Computed values

When double perovskite Sr2NiWO6 (I4/m) is calculated with r²SCAN+U, the lowest optical phonon frequency is 26 cm⁻¹. We ran r2SCAN on Bi2Al4O9 (Pbam) and found that its κ_lat along the highest-conductivity axis (T = 300 K, r²SCAN) is 9.46 W/(m·K). When Ti3B4 (Immm) is calculated with r²SCAN, from the Fermi surface, the average unscreened plasma frequency is 4.02 eV. When PtInGe (P4/nmm) is calculated with r2SCAN, the rigidity modulus is 29 GPa and the elastic modulus (E) is 80 GPa. We ran r2SCAN on ZrMoMn (Imma) and found that its atomic volume is 17.0 Å³ per atom. When Mg4VO5 (C2/m) (temperature: 300, mass of: V, mass: 24.3) is calculated with Boltzmann equation in r²SCAN, with V's mass set to 24.3 (remark: without scattering by spins), the r2SCAN lattice thermal conductivity κ_lat in the b direction at room temperature from the Boltzmann transport equation with one element's mass altered is 35.53 W/(m·K) and the lattice thermal conductivity along the c axis at room temperature (BTE, r2SCAN, one element's mass modified) is 28.94 W/(m·K). When BaSnP (P4/nmm) is calculated with Boltzmann equation in r²SCAN, the r2SCAN BTE coherent share of κ_lat at room temperature is 6.94 % and the average relative linewidth ⟨Γ/ω⟩ at room temperature from the r2SCAN phonon Boltzmann equation is 5.79 %. When Rb2HgSnS4 (C2) is calculated with r²SCAN+rVV10, the bulk modulus B_0 is 23 GPa. We ran r2SCAN on the (51-2) ZnCr5Se8 surface (C2/m) and found that its work function Φ is 5.02 eV. When ZrSeS2 (P2_1/m) is calculated with HSE06 with spin-orbit coupling where it matters, averaged at 300 K, over all directions, the ⟨m_h*⟩ (HSE06) is 0.48 m_e. We ran Boltzmann equation in r²SCAN on Cu2GaBS4 (I-4) and found that its r2SCAN BTE coherent share of κ_lat at room temperature is 1.73 %, its r2SCAN anisotropy ratio (max/min) of the lattice thermal conductivity κ_L at room temperature is 1.06, its smallest principal value of the lattice thermal conductivity tensor at room temperature calculated with the r²SCAN functional is 6.73 W/(m·K), its average frequency-normalised phonon broadening at room temperature at the r2SCAN level is 1.9 % and its isotropic average of the lattice thermal conductivity tensor at room temperature (Boltzmann transport, r2SCAN meta-GGA) is 6.87 W/(m·K). We ran r2SCAN on Zr2NiSi (Amm2) (remark: the magnetic order is undecided) and found that its net magnetic moment μ is 0.19 Bohr magnetons per atom.